DFT results

r²SCAN+rVV10 predicts that the reaction Zn-O + H2 → Zn-H + H-O of one molecule with one Zn-O bond in glassy ZnSnO3 (at one representative 1.99 Å Zn–O bond, attacked Zn coordinated by 4 O, leaving O by 4 Zn at 90°, 109° and 113° to that bond) (remark: barely checked against measurements; a learned potential made the glass; other bonds change too; probably about 0.2 eV too low, to judge by coupled cluster on molecules; the search is unsure in glasses with a metal; reducing the cations instead may be far more favourable; a higher saddle may lie on the way) has a TS energy (relative to the isolated molecule and bare glass) of 1.69 eV.

RPBE//r²SCAN+rVV10 gives the reaction O-H* + Co(iPr-amd)2 → O-Co(iPr-amd)* + HiPr-amd (first ligand exchange; iPr-amd = N,N'-diisopropylacetamidinato) on α-cristobalite SiO2(101) with 4.9 Q3 silanols (single Si-OH) per nm² (surface cell area 1.63 nm²) (remark: r2SCAN+rVV10 missed its lab check on barriers; a spin crossing wasn't calculated) a transition state energy with respect to the isolated reactants of 1.10 eV, an Ea,rev (from adsorbed products) of 0.50 eV and an effective energy barrier including the desorption step (largest climb from any state to any later state) of 1.10 eV.

PBE0-D3(BJ) on r²SCAN+rVV10 geometries gives the reaction Si-Si + HBr → Si-Br + H-Si of one molecule with one Si-Si bond in SiOₓ (amorphous, x = 1.75, cell formula Si40O70) (lowest of all such bonds tested) (remark: barely checked against measurements; the glass is a bond-switching model; probably about 0.2 eV too low, to judge by coupled cluster on molecules) a TS energy (relative to the isolated molecule and bare glass) of 0.91 eV.

PBE0-D3(BJ) on r²SCAN+rVV10 geometries gives the reaction Ge-Se + HBr → Ge-Br + H-Se of one molecule with one Ge-Se bond in glassy GeSe2 (for one 2.5 Å Ge–Se bond chosen for its low-energy transition state, attacked Ge coordinated by 3 Se, leaving Se by 2 Ge, Ge–Se–Ge angle 93°) (remark: barely checked against measurements; a learned potential made the glass; probably about 0.2 eV too low, to judge by coupled cluster on molecules) a TS energy (relative to the isolated molecule and bare glass) of 0.06 eV and an activation energy Ea from the lowest-energy pre-reaction state at the bond of 0.57 eV.